Calculations on CuInSb2S5 (Cmc21) with r²SCAN yield a nearest neighbours (Cu–S) of 2.28 Å, a nearest neighbours (In–S) of 2.50 Å and a nearest neighbours (Sb–S) of 2.56 Å.
Calculations on ZrMnAl5 (P4/mmm) with r²SCAN yield an energy of formation of -0.35 eV/atom.
Calculations on CsLiEu2O4 (Cmcm) with r²SCAN yield a net moment of 1.50 μB/atom.
In experiments on CaFeF5 (P21/c), the density is 3.22 g/cm³. With r²SCAN+U, we obtain for CaFeF5 (C2/c) an energy above hull of 17 meV/atom and a density of 3.13 g/cm³.
Calculations on CuFeO(PO4) (Pnma) with r²SCAN+U yield a mean Bader basin volume (Cu) of 9.6 Å³, a mean Bader basin volume (Fe) of 7.9 Å³, a mean Bader basin volume (P) of 2.7 Å³ and a mean Bader basin volume (O) of 13.3 Å³.
With r²SCAN, we obtain for BaIn2As2O7 (R32) an electron density of states mass of 1.3 m_e, an effective density of conduction states at 300 K of 3.5e+19 per cm³, a distance to the next conduction band of 0.95 eV, a hole mass of 5.3 m_e, a hole density of states mass of 13 m_e and an effective density of valence states at 300 K of 1.2e+21 per cm³.
With r²SCAN with spin–orbit coupling, we obtain for Ra2Ca2Sb2O (I4/mmm) a r2SCAN gap with the coupling of 0.53 eV.
With HSE06, we obtain for YbVO3 (P-1) a calculated least direct gap of 1.44 eV.
Calculations on Li2Ag2Au2InAl (P-4m2) with r²SCAN yield a mean Bader charge (Li) of 0.86 e, a mean Bader charge (Ag) of -0.49 e, a mean Bader charge (Au) of -1.39 e, a mean Bader charge (In) of 0.40 e and a mean Bader charge (Al) of 1.64 e.
Calculations on RbBiS2 (R3m) with r²SCAN+rVV10 yield an electron mass (in the ab plane) of 0.19 m_e and an electron mass (along c) of 1.3 m_e.
Calculations on Sr2TiRuO6 (P4/mmm) with r²SCAN yield a nearest neighbours (Ti–O) of 1.94 Å, a nearest neighbours (Ru–O) of 1.96 Å and a nearest neighbours (Sr–O) of 2.75 Å.
With r²SCAN, we obtain for ZnPt(CN)4 (P42/mcm) an energy above hull of 225 meV/atom, a cohesive energy of 5.58 eV/atom, a density of 3.14 g/cm³ and a formation energy with spin-orbit coupling of 0.097 eV/atom.
Calculations on LaMg2Sn (P4/mmm) with r²SCAN yield a calculated band gap with spin-orbit coupling of 0.00 eV.
With r²SCAN, we obtain for LaFeSiN (P4/nmm) an absorption of a small sphere in water (400 to 700 nm) of 15 μm²/μm³ and an absorption of a small sphere in water (700 to 1350 nm) of 7.4 μm²/μm³.
Calculations on CaTi2O2(PO4)2 (Fdd2) with r²SCAN yield a mean Bader charge (Ca) of 1.70 e, a mean Bader charge (Ti) of 2.36 e, a mean Bader charge (P) of 3.89 e and a mean Bader charge (O) of -1.42 e.
With r²SCAN, we obtain for Cu3O2(BO3) (P21/c) an energy of formation of -1.22 eV/atom.
With r²SCAN, we obtain for SrAg2Al2 (P4/nmm) an energy of formation of -0.25 eV/atom.
Calculations on Hf2ZrNiPd3As4 (Pm) with r²SCAN yield a states at the Fermi level of 0.11 per eV per atom.
Calculations on YPd6Si4 (P-6m2) with r²SCAN yield an energy of formation of -0.80 eV/atom.
With r²SCAN+rVV10 shifted to the HSE06 gap, we obtain for BaTcO4Br (C2/m) a refractive index at long wavelengths of 1.93, an electronic permittivity of 3.72, a refractive index at 589 nm of 2.05, a birefringence at long wavelengths of 0.088, a birefringence at 589 nm of 0.099 and an onset of direct absorption at 1 per μm of 2.31 eV.
Calculations on Y6NiGa2 (P-62m) with r²SCAN yield a mean Bader basin volume (Y) of 20.8 Å³, a mean Bader basin volume (Ni) of 33.1 Å³ and a mean Bader basin volume (Ga) of 37.4 Å³.
With r²SCAN, we obtain for KNaPb2F6 (P21/c) an electron density of states mass of 0.90 m_e, an effective density of conduction states at 300 K of 2.1e+19 per cm³, a distance to the next conduction band of 0.90 eV, a hole mass of 1.6 m_e, a hole density of states mass of 2.4 m_e and an effective density of valence states at 300 K of 9.3e+19 per cm³.
With r²SCAN, we obtain for Mn3GeN (Pm-3m) an energy of formation of -0.37 eV/atom.
Calculations on B2 RhAl (Pm-3m) with r²SCAN yield a mean Bader charge (Rh) of -2.09 e and a mean Bader charge (Al) of 2.09 e.
Calculations on CaSn2S4 (Ama2) with r²SCAN+rVV10 yield a mean Bader basin volume (Ca) of 14.0 Å³, a mean Bader basin volume (Sn) of 20.0 Å³ and a mean Bader basin volume (S) of 29.1 Å³.
Calculations on La3Pd4Si2 (C2/m) with r²SCAN yield a plasma frequency of 2.86 eV, a rms Fermi velocity of 2.92 ×10⁵ m/s, a resistivity times mean free path of 19.5 ×10⁻¹⁶ Ω m², a lowest plasma frequency of 2.16 eV, a highest plasma frequency of 3.25 eV and a resistivity times mean free path along best axis of 14.7 ×10⁻¹⁶ Ω m².
With r²SCAN, we obtain for V2WMo (P4/mmm) a states at Fermi level with spin-orbit coupling of 0.72 per eV per atom.
With r²SCAN, we obtain for ScNiCu4 (F-43m) a permittivity at 633 nm (ε1) of -14 and a permittivity at 633 nm (ε2) of 23.
With r²SCAN, we obtain for La3Rh7Zn2 (R-3m) an elastic constant (C11) of 223 GPa, an elastic constant (C12) of 118 GPa, an elastic constant (C13) of 98.7 GPa, an elastic constant (C33) of 238 GPa, an elastic constant (C44) of 34.7 GPa and an elastic constant (C14) of 13.5 GPa.
Calculations on CaMnCoSi2 (I-4m2) with r²SCAN yield an absorption of a small sphere in water (400 to 700 nm) of 16 μm²/μm³ and an absorption of a small sphere in water (700 to 1350 nm) of 5.7 μm²/μm³.
With r²SCAN, we obtain for Cu5ZnGaAl2 (Cmc21) a quadrupole coupling size (Ga) of 32.5 MHz and a highest NQR line (Ga) of 16.3 MHz.
Calculations on RbCaBr3 (Pnma) with r²SCAN+rVV10 shifted to the HSE06 gap yield an onset of direct absorption at 1 per μm of 5.99 eV, a calculated onset above band gap of 0.03 eV, an onset of direct absorption at 10 per μm of 6.39 eV, a direct absorption at 589 nm of 0.00 per μm and an efficiency of an ideal solar cell 0.5 μm thick by direct absorption of 0.0 %.